r2SCAN+D3(BJ)-ATM predicts that SrGeAs2O8 (C2/m) has a mean electron mass of 0.45 m_e. LDA gives ScAl3GeO8 (Cm) a mean electron mass of 0.69 m_e. GGA-PBEsol gives ordered Ga0.5Al0.5BN2 (Amm2) a mean electron mass of 0.50 m_e. GGA-PBEsol predicts that RbLi2SeCl (I4mm) has a mean electron mass of 0.37 m_e.